Task: estimate the r²SCAN result for Ca₅O₁₄Te₃ (Cmce).
Answer: Fröhlich α (electrons) 2.91, binding energy of the electron polaron 152 meV, polaron effective mass m*p (electron) 0.95 m_e and average longitudinal optical (LO) phonon energy 50 meV

Q: What does r²SCAN give for Al₃O₇P (R3m)?
A: The one-dimensional rms displacement of Al atoms at 298 K is 0.060 Å, the one-dimensional rms displacement of P atoms at 298 K is 0.058 Å and the one-dimensional rms displacement of O atoms at 298 K is 0.079 Å.

Task: estimate the r²SCAN result for Li3AuS2 (Ibam).
Answer: specific heat cv at 298 K 0.468 J/g·K

Task: estimate the r2SCAN+rVV10 result for Mg2TeSe (Cm) (at 300 K).
Answer: median mean free path of heat carriers 91 nm, thermal-conductivity-weighted median phonon group velocity 2.1 km s⁻¹ and median lifetime of heat-carrying phonons 41 ps

Task: estimate the r²SCAN result for B₂O₄Zn (C2/c).
Answer: maximum phonon frequency 1265 cm⁻¹, highest zone-center longitudinal optical phonon frequency 1265 cm⁻¹, arithmetic mean of the phonon frequencies 599 cm⁻¹, first-moment Debye temperature 1150 K, largest gap in the phonon spectrum 0 cm⁻¹ and zero-point vibrational energy 111.5 meV per atom

Q: What does r2SCAN+rVV10 give for Rb₄LaCe₃S₈ (rubidium lanthanum cerium sulfide) (R3̄m) (calculated at 600 K)?
A: The 3rd-order/2nd-order force ratio in percent for thermal displacements with classical statistics is 27 and the four-phonon share of heat-carrying phonon scattering in per cent is 15.

Q: What does HSE06+SOC give for As₂S₄Sn₃Te₂ (R3̄m)?
A: The S (undoped, τ ∝ 1/DOS, 300 K) is -270 μV/K, the S (undoped, τ ∝ 1/DOS, 600 K) is -132 μV/K and the S (undoped, τ ∝ 1/DOS, 900 K) is -86 μV/K.

Task: estimate the r²SCAN result for MgBeS₂ (magnesium beryllium sulfide) (Cm) (remark: signs depend on the cell's orientation).
Answer: piezoelectric constant e11 0.25 C/m2, piezoelectric constant e12 0.01 C/m2, piezoelectric constant e13 -0.16 C/m2, piezoelectric constant e15 0.06 C/m2, piezoelectric constant e24 -0.24 C/m2 and piezoelectric constant e26 0.00 C/m2

Q: What does r²SCAN give for Ag₂HfF₆ (silver hafnium fluoride) (P6̄2m) (calculated at 300 K)?
A: The median vg of heat-carrying phonons along the direction of lowest κ is 1.3 km s⁻¹ and the median heat-carrier lifetime in the least thermally conductive direction is 4.4 ps.

In experiments on Ca12Al14O33 (I-43d), the refractive index is 1.611 (at 589 nm).
Q: What does HSE give for Ca₁₂Al₁₄O₃₃ (calcium aluminum oxide) (I4̄)?
A: The high-frequency relative permittivity is 2.58, the RI is 1.61, the refractive index anisotropy (Δn) is 0.005, the sub-bandgap reflectance is 0.054 and the optical polarizability is 70.6 Å³ per formula unit.

Q: What does r²SCAN give for SrRh2B2 (Fddd) (remark: may be too low, without LO-TO splitting)?
A: The maximum phonon frequency is 740 cm⁻¹.

Task: estimate the r2SCAN+rVV10 result for Rb₃TaS₄ (rubidium tantalum sulfide) (Pnma).
Answer: maximum phonon frequency 450 cm⁻¹, highest zone-center longitudinal optical phonon frequency 450 cm⁻¹, arithmetic mean of the phonon frequencies 155 cm⁻¹, first-moment Debye temperature 297 K, largest gap in the phonon spectrum 223 cm⁻¹ and zero-point vibrational energy 28.8 meV per atom

Q: What does r²SCAN give for PRu₂Sb₃ (Pm) (calculated at 600 K)?
A: The lattice thermal conductivity along the a axis is 6.5 W/m·K, the lattice thermal conductivity along the b axis is 8.1 W/m·K and the κL,c is 6.7 W/m·K.

Q: What does r²SCAN give for Zn₂GaCr₃Se₈ (zinc gallium chromium selenide) (R3̄m) (calculated at 300 K)?
A: The lattice thermal conductivity along the a axis within a single 100 nm grain is 3.7 W/m·K, the intragranular κ_lat along the b axis (grain size 100 nm) is 3.7 W/m·K and the intragrain lattice thermal conductivity along c for a grain size of 100 nm is 3.5 W/m·K.

Q: What does r2SCAN+SOC give for electrons in the conduction band of Ba₂Zn₂Bi₂O (barium zinc bismuth oxide) (P6₃/mmc) (remark: The undoped crystal's own electrons and holes change the coefficient by 10 μV/K or more up to 10¹⁸ per cm³ at 300 K, up to 10¹⁹ at 600 K and up to 10¹⁹ at 900 K, and the second set's often at heavier doping and lower temperature too. Those values hang on the gap, and on giving electrons and holes the same relaxation time. r2SCAN can close a real gap. HSE06 gives these bands a gap of 0.02 eV)?
A: The Seebeck coefficient α for a doping density of 1e+18/cm³ at 900 K is -83 μV/K, the Seebeck coefficient α for a doping density of 1e+19/cm³ at 900 K is -144 μV/K and the Seebeck coefficient α for a doping density of 1e+20/cm³ at 900 K is -183 μV/K.

Task: estimate the r2SCAN+SOC result for electrons in the conduction band of Ga₂MgO₆Te (C2/c).
Answer: Seebeck coefficient α for a doping density of 1e+18/cm³ at 900 K -670 μV/K, Seebeck coefficient α for a doping density of 1e+19/cm³ at 900 K -472 μV/K, Seebeck coefficient α for a doping density of 1e+20/cm³ at 900 K -276 μV/K and Seebeck coefficient α for a doping density of 1e+21/cm³ at 900 K -97 μV/K

Q: What does r2SCAN+SOC give for hole carriers in Bi₂IO₄Tm (P4/mmm)?
A: The Seebeck coefficient α for a doping density of 1e+18/cm³ at 600 K is 679 μV/K, the Seebeck coefficient α for a doping density of 1e+19/cm³ at 600 K is 480 μV/K, the Seebeck coefficient α for a doping density of 1e+20/cm³ at 600 K is 283 μV/K and the Seebeck coefficient α for a doping density of 1e+21/cm³ at 600 K is 104 μV/K.

Task: estimate the r2SCAN+SOC result for Bi₃In₅S₁₂ (bismuth indium sulfide) (C2/m).
Answer: undoped electrical conductivity over relaxation time along the best-conducting direction at 900 K 0.0014 ×10¹⁸ per Ω m s, electrical conductivity divided by relaxation time (undoped, second-best conducting axis, 900 K) 0.00025 ×10¹⁸ per Ω m s and relaxation-time-normalized conductivity at 900 K (undoped, third-highest principal value) 9.6e-05 ×10¹⁸ per Ω m s

Task: estimate the r²SCAN result for LaCu2ScO2Se2 (P4mm) (remark: without LO-TO splitting).
Answer: ω_max(Γ) 484 cm⁻¹

Task: estimate the r²SCAN result for O₇SbY₃ (Cmcm).
Answer: maximum phonon frequency 798 cm⁻¹, arithmetic mean of the phonon frequencies 345 cm⁻¹, first-moment Debye temperature 663 K, largest gap in the phonon spectrum 11 cm⁻¹, zero-point vibrational energy 64.2 meV per atom and specific heat cv at 298 K 0.426 J/g·K

Q: What does r²SCAN give for Ba₃ZnIrO₆ (barium zinc iridium oxide) (C2/c)?
A: The Ir rms displacement from equilibrium along a, ⟨u_a²⟩^(1/2), at 298 K is 0.062 Å, the b-axis RMS displacement of Ir at 298 K is 0.077 Å, the √⟨u_c²⟩ of Ir at 298 K is 0.065 Å, the O rms displacement from equilibrium along a, ⟨u_a²⟩^(1/2), at 298 K is 0.096 Å, the b-axis RMS displacement of O at 298 K is 0.103 Å and the √⟨u_c²⟩ of O at 298 K is 0.104 Å.

Q: What does r²SCAN give for Ba₂LaNbO₆ (barium lanthanum niobium oxide) (I4/m) (remark: has imaginary modes)?
A: The most negative phonon frequency is -44 cm⁻¹ and the maximum phonon frequency is 768 cm⁻¹.

Q: What does r²SCAN give for InAlMoO₆ (indium aluminum molybdenum oxide) (P4₂nm) (calculated at 600 K)?
A: The phonon frequency below which 50% of the heat is carried is 81 cm⁻¹ and the phonon frequency below which 90% of the heat is carried is 227 cm⁻¹.

Task: estimate the r2SCAN+SOC result for As₃S₆Sc (P2₁/m) (remark: The undoped crystal's own electrons and holes change the coefficient by 10 μV/K or more up to 10¹⁸ per cm³ at 600 K and up to 10¹⁹ at 900 K, and the second set's often at heavier doping and lower temperature too. Those values, of which some even have their sign reversed, hang on the gap, and on giving electrons and holes the same relaxation time. r2SCAN usually makes a gap too narrow. HSE06 gives these bands a gap of 1.25 eV).
Answer: intrinsic charge-carrier density (ni, 600 K) 6.5e+16 per cm³ and intrinsic charge-carrier density (ni, 900 K) 1.3e+18 per cm³